{"formula": "SrPd4Bi2", "sg": "P4_2/mnm, no. 136", "case": "(100) facet, 12.3 Å thick layer", "xc": "r²SCAN", "⟨d_NN⟩ [angstrom]": 2.800, "slab thickness between the outermost nuclei [angstrom]": 12.26, "separation of the closest pair of atoms [angstrom]": 2.683}
{"formula": "SrMg2Pt", "sg": "R3m, no. 160", "case": "(11-20) facet, 6.9 Å thick layer", "xc": "r²SCAN", "⟨d_NN⟩ [angstrom]": 2.783, "slab thickness between the outermost nuclei [angstrom]": 5.808, "separation of the closest pair of atoms [angstrom]": 2.604}
{"formula": "AgRu", "sg": "R-3m, no. 166", "case": "(11-20) facet, 6.8 Å thick layer", "xc": "r²SCAN", "⟨d_NN⟩ [angstrom]": 2.593, "slab thickness between the outermost nuclei [angstrom]": 5.775, "separation of the closest pair of atoms [angstrom]": 2.397}
{"formula": "TaMnGe", "sg": "P-62m", "case": "(10-10) surface, 5.6 Å film", "xc": "GGA-PBEsol", "⟨d_NN⟩ [angstrom]": 2.501, "slab thickness between the outermost nuclei [angstrom]": 4.105, "separation of the closest pair of atoms [angstrom]": 2.383}
{"formula": "Cs4RhO4", "sg": "I4/m", "case": "(100) surface, 12.9 Å film", "xc": "HSE", "remark": "not the ground state", "⟨d_NN⟩ [angstrom]": 2.309, "slab thickness between the outermost nuclei [angstrom]": 12.49, "separation of the closest pair of atoms [angstrom]": 1.876}
{"formula": "Ra2GeO4", "sg": "I4/mmm", "case": "(001) surface, 13.3 Å film", "xc": "HSE", "⟨d_NN⟩ [angstrom]": 2.163, "slab thickness between the outermost nuclei [angstrom]": 10.58, "separation of the closest pair of atoms [angstrom]": 1.828}
{"formula": "MgCu2Se2", "sg": "R-3m, no. 166", "case": "(11-20) facet, 7.8 Å thick layer", "xc": "HSE", "⟨d_NN⟩ [angstrom]": 2.456, "slab thickness between the outermost nuclei [angstrom]": 6.484, "separation of the closest pair of atoms [angstrom]": 2.409}
{"formula": "In5N2PAs2", "sg": "Imm2, no. 44", "case": "(100) facet, 5.9 Å thick layer", "xc": "r²SCAN", "⟨d_NN⟩ [angstrom]": 2.306, "slab thickness between the outermost nuclei [angstrom]": 4.817, "separation of the closest pair of atoms [angstrom]": 2.082}
{"formula": "KInGe2O6", "sg": "C2/c, no. 15", "case": "(001) facet, 10.9 Å thick layer", "xc": "r²SCAN", "⟨d_NN⟩ [angstrom]": 1.871, "slab thickness between the outermost nuclei [angstrom]": 9.415, "separation of the closest pair of atoms [angstrom]": 1.729}
{"formula": "rock-salt ThC", "sg": "Fm-3m, no. 225", "case": "(001) facet, 5.3 Å thick layer", "xc": "r²SCAN", "⟨d_NN⟩ [angstrom]": 2.350, "slab thickness between the outermost nuclei [angstrom]": 2.551, "separation of the closest pair of atoms [angstrom]": 2.350}
{"formula": "Ca5Ag", "sg": "P4/mmm, no. 123", "case": "(110) facet, 10.6 Å thick layer", "xc": "r²SCAN", "⟨d_NN⟩ [angstrom]": 3.440, "slab thickness between the outermost nuclei [angstrom]": 8.248, "separation of the closest pair of atoms [angstrom]": 3.033}
{"formula": "Ba6PtNi", "sg": "P-31c", "case": "(10-10) surface, 13.2 Å film", "xc": "r²SCAN", "⟨d_NN⟩ [angstrom]": 3.028, "slab thickness between the outermost nuclei [angstrom]": 11.26, "separation of the closest pair of atoms [angstrom]": 2.917}
{"formula": "trirutile NiTa2O6", "case": "(001) facet, 13.5 Å thick layer", "xc": "HSE", "⟨d_NN⟩ [angstrom]": 1.917, "slab thickness between the outermost nuclei [angstrom]": 12.96, "separation of the closest pair of atoms [angstrom]": 1.853}
{"formula": "HfSi2C3", "sg": "Imm2, no. 44", "case": "(100) facet, 6.4 Å thick layer", "xc": "HSE", "⟨d_NN⟩ [angstrom]": 1.878, "slab thickness between the outermost nuclei [angstrom]": 5.258, "separation of the closest pair of atoms [angstrom]": 1.801}
{"formula": "Zr5C4", "sg": "R-3m", "case": "(10-11) surface, 11.5 Å film", "xc": "r²SCAN", "⟨d_NN⟩ [angstrom]": 2.215, "slab thickness between the outermost nuclei [angstrom]": 10.45, "separation of the closest pair of atoms [angstrom]": 2.104}
{"formula": "ScCuIn", "sg": "P63/mmc", "case": "(11-20) surface, 6.7 Å film", "xc": "r²SCAN", "⟨d_NN⟩ [angstrom]": 2.711, "slab thickness between the outermost nuclei [angstrom]": 4.901, "separation of the closest pair of atoms [angstrom]": 2.543}
{"formula": "HgZn4S2Te3", "sg": "R3m, no. 160", "case": "(11-20) facet, 6.2 Å thick layer", "xc": "r²SCAN", "⟨d_NN⟩ [angstrom]": 2.436, "slab thickness between the outermost nuclei [angstrom]": 5.179, "separation of the closest pair of atoms [angstrom]": 2.259}
{"formula": "PtPdZn4", "sg": "C2/m", "case": "(100) surface, 12.2 Å film", "xc": "r²SCAN", "⟨d_NN⟩ [angstrom]": 2.632, "slab thickness between the outermost nuclei [angstrom]": 10.67, "separation of the closest pair of atoms [angstrom]": 2.604}
{"formula": "YB2C", "sg": "Pbam, no. 55", "case": "(100) facet, 6.7 Å thick layer", "xc": "r²SCAN", "⟨d_NN⟩ [angstrom]": 1.811, "slab thickness between the outermost nuclei [angstrom]": 5.790, "separation of the closest pair of atoms [angstrom]": 1.511}
{"formula": "AgPbAsS3", "sg": "P21/c", "case": "(001) surface, 10.9 Å film", "xc": "HSE", "⟨d_NN⟩ [angstrom]": 2.395, "slab thickness between the outermost nuclei [angstrom]": 9.623, "separation of the closest pair of atoms [angstrom]": 2.226}
{"formula": "α-CuAlBr4", "sg": "P-42c, no. 112", "case": "(101) facet, 15.0 Å thick layer", "xc": "HSE", "⟨d_NN⟩ [angstrom]": 2.332, "slab thickness between the outermost nuclei [angstrom]": 13.98, "separation of the closest pair of atoms [angstrom]": 2.252}
{"formula": "BiAlO3", "case": "(100) film, about 8 Å thick (on the ordered crystal's own axes), with Y for the outermost Bi", "xc": "GGA-PBEsol", "⟨d_NN⟩ [angstrom]": 1.963, "z_max − z_min of the atomic positions [angstrom]": 7.238, "nearest-neighbour separation between a substitutional atom and the host film [angstrom]": 2.235}
{"formula": "MgNd2Ni2", "sg": "P4/mbm", "case": "(100) surface, 3.7 Å film", "xc": "GGA-PBEsol", "⟨d_NN⟩ [angstrom]": 2.489, "slab thickness between the outermost nuclei [angstrom]": 3.082, "separation of the closest pair of atoms [angstrom]": 2.325}
{"formula": "GaAl4P2As3", "sg": "R3m, no. 160", "case": "(11-20) facet, 4.0 Å thick layer", "xc": "HSE", "⟨d_NN⟩ [angstrom]": 2.341, "slab thickness between the outermost nuclei [angstrom]": 2.538, "separation of the closest pair of atoms [angstrom]": 2.284}
{"formula": "Nb3V4Sn2", "sg": "P-3m1, no. 164", "case": "(11-20) facet, 6.7 Å thick layer", "xc": "r²SCAN", "⟨d_NN⟩ [angstrom]": 2.594, "slab thickness between the outermost nuclei [angstrom]": 4.686, "separation of the closest pair of atoms [angstrom]": 2.419}
{"formula": "BaMgGa3", "case": "(100)-oriented slab, ca. 14 Å thick, outermost gallium exchanged for indium", "xc": "GGA-PBEsol", "⟨d_NN⟩ [angstrom]": 2.831, "z_max − z_min of the atomic positions [angstrom]": 12.14, "nearest-neighbour separation between a substitutional atom and the host film [angstrom]": 2.752}
{"formula": "W2SnS5Te", "sg": "Cm", "case": "sheet, 1 layer", "xc": "r2SCAN+rVV10", "⟨d_NN⟩ [angstrom]": 2.467, "z_max − z_min of the atomic positions [angstrom]": 3.503, "unit-cell parameter a [angstrom]": 3.347, "unit cell dimension b [angstrom]": 18.05}
{"formula": "In2Al2PSb3", "sg": "Cm, no. 8", "case": "(010) facet, 10.9 Å thick layer", "xc": "HSE", "⟨d_NN⟩ [angstrom]": 2.555, "slab thickness between the outermost nuclei [angstrom]": 9.618, "separation of the closest pair of atoms [angstrom]": 2.319}
{"formula": "Pt7Ag5", "sg": "C2/m, no. 12", "case": "(001) facet, 13.7 Å thick layer", "xc": "r²SCAN", "⟨d_NN⟩ [angstrom]": 2.770, "slab thickness between the outermost nuclei [angstrom]": 12.01, "separation of the closest pair of atoms [angstrom]": 2.699}
{"formula": "CuSnSb2", "sg": "I-42d, no. 122", "case": "(110) facet, 6.5 Å thick layer", "xc": "r²SCAN", "⟨d_NN⟩ [angstrom]": 2.590, "slab thickness between the outermost nuclei [angstrom]": 5.182, "separation of the closest pair of atoms [angstrom]": 2.485}
{"formula": "In2CoNiSb2", "case": "(11-20)-oriented slab, ~9 Å slab cut parallel to {110} of the cubic parent structure, with Ag occupying the outermost Co sites", "xc": "GGA-PBEsol", "⟨d_NN⟩ [angstrom]": 2.611, "z_max − z_min of the atomic positions [angstrom]": 7.095, "nearest-neighbour separation between a substitutional atom and the host film [angstrom]": 2.820}
{"formula": "Rb2CuTaSe4", "sg": "Fddd, no. 70", "case": "(010) facet, 13.8 Å thick layer", "xc": "HSE", "⟨d_NN⟩ [angstrom]": 2.671, "slab thickness between the outermost nuclei [angstrom]": 12.93, "separation of the closest pair of atoms [angstrom]": 2.388}